Computed values

polar o-phase (Pca21) Hf0.5Zr0.5O2 (001) layer between two grounded Si-terminated CoSi2 (001) contacts, 8 cation planes thick, ordered alloy, fluorite-type CoSi2 strained to fit the film, abrupt single-domain model, polarization counted from cubic fluorite, with 1 O added for each outermost cation at its top interface, polarized toward the top interface, at the interface that the polarization points away from / r2SCAN+rVV10 (remark: not checked against measurements; the electrode is strained by up to 5.1%; an electrode reconstructed) / number of contacts from film Hf to electrode Si, normalized by interface area 11.4 per nm² / shortest contact distance between film Hf and electrode Si atoms 3.22 Å / avg. contact length, film Hf to electrode Si 3.32 Å